DFT results

Compound & Case & Method & Remark & Result \\
\hline
SiO2 on Si(001) & O atom (bonded to 2 Si at 1.61 to 1.64 Å with an angle of 134°; 3.1 Å from the defect's centre; 0.3 Å into the amorphous SiO2 from the interface) at a Si dangling bond (backed by three O) with added OH (charge 0; 2.6 Å into the amorphous SiO2 from the interface) in a stack & PBEsol ΔSCF on HSE06 geometries & atoms' shifts narrowly missed their lab check; one small model of the interface & core-level O 1s binding-energy shift (relative to the mean line inside the amorphous SiO2 without the defect) -0.83 eV; initial-state part of the O 1s shift (relative to the mean line inside the amorphous SiO2 without the defect) 0.12 eV; final-state (screening) part of the O 1s shift (relative to the mean line inside the amorphous SiO2 without the defect) -0.95 eV \\
2H-tungsten diselenide & Nb-on-W substitution neighboring a N-on-Se substitution (NbW–NSe), 2H polytype, experimental lattice constants, charge state 0 & r2SCAN meta-GGA & - & Bader charge of W (mean over 2 atoms 2.4 Å from the defect's centre) 1.31 e; Bader charge of Se (one atom 2.5 Å from the defect's centre) -0.57 e; Bader charge of Se (mean over 2 atoms 2.8 Å from the defect's centre) -0.61 e; Bader charge of Se (mean over 2 atoms 3.3 Å from the defect's centre) -0.61 e; Bader charge of W (mean over 2 atoms 3.5 Å from the defect's centre) 1.09 e; Bader charge of Se (mean over 2 atoms 3.5 Å from the defect's centre) -0.56 e \\